Calculated properties

Task: estimate the rSCAN result for Hg₂ZnS₃ [#164].
Answer: computed energy gap 0.00 eV

Q: What does SG4 give for LaY₂ScP₄ [#74] (Imma ordering, 62% unlike pairs) (remark: doubtful: it includes the strain energy of another functional's geometry)?
A: The ΔHf is -1.51 eV per atom.